DFT results

At the r2SCAN level, Rb8Au3O2 [P-1] shows a DOS at EF with SOC of 0.22 per eV per atom.
At the r²SCAN+rVV10 level, RhV2Te6 [C2/m] shows a DOS at EF with SOC of 0.25 per eV per atom.
At the r2SCAN level, CeRh2Sn2 [P4/nmm] shows a DOS at EF with SOC of 0.65 per eV per atom.
At the r2SCAN level, ScHfZn4 [Pmmm] shows a DOS at EF with SOC of 0.62 per eV per atom and a cohesive energy with SOC of 2.99 eV atom⁻¹.
At the r2SCAN level, SrPdSn3 [I4mm] shows a DOS at EF with SOC of 0.35 per eV per atom.
At the r2SCAN level, Au6Zn6Ga [P6/mmm] shows a DOS at EF with SOC of 0.26 per eV per atom.
At the r2SCAN level, Pd2Pt3B2 [C2/m] shows a DOS at EF with SOC of 0.35 per eV per atom.
According to r2SCAN, Nb2IrAl3 [P63/mmc] has a DOS at EF with SOC of 0.50 per eV per atom and a cohesive energy with SOC of 5.68 eV atom⁻¹.
At the r2SCAN level, Ba3PuSb2O9 [P-3m1] shows a DOS at EF with SOC of 0.16 per eV per atom.
According to r2SCAN, TaFe2 [Fd-3m] has a DOS at EF with SOC of 0.88 per eV per atom and a cohesive energy with SOC of 5.66 eV atom⁻¹.
According to r2SCAN, Ba3GaSn2O9 [P-3m1] has a DOS at EF with SOC of 0.42 per eV per atom.
According to r2SCAN, W7Cr6 [R-3m] has a DOS at EF with SOC of 0.81 per eV per atom and a cohesive energy with SOC of 5.46 eV atom⁻¹.
According to r2SCAN, VCr5Ir6 [Immm] has a DOS at EF with SOC of 0.91 per eV per atom and a cohesive energy with SOC of 5.34 eV atom⁻¹.
According to r²SCAN+rVV10, Ce2AmBi3 [P-3m1] has a DOS at EF with SOC of 1.48 per eV per atom.
At the r2SCAN level, NiRu2Ir3 [P21/m] shows a DOS at EF with SOC of 0.88 per eV per atom and a cohesive energy with SOC of 6.00 eV atom⁻¹.
At the r2SCAN level, Y2RhPtIn4 [Amm2] shows a DOS at EF with SOC of 0.52 per eV per atom.